According to HSE06 (relaxed in HSE06), H_i defect in amorphous In-Ga oxide, cation ratio In:Ga = 1:5 (180-atom sample no. 2, Fermi level at the conduction band minimum, against ½H2) (remark: a learned potential made the glass; the activation energy is too high, to judge by measurements) has a formation plus migration energy for long-range diffusion, from the lowest-energy site, charge state +1 of 0.91 eV.

At the HSE06 level, a-In-Ga-Zn-O (In:Ga:Zn = 3:1:2) containing an H_i defect (168-atom sample no. 5, Fermi level at the conduction band minimum, against ½H2) (remark: a learned potential made the glass; the activation energy is too high, to judge by measurements; the highest saddle's energy is only estimated) shows a formation plus migration energy for long-range diffusion, from the lowest-energy site, charge state +1 of 0.10 eV.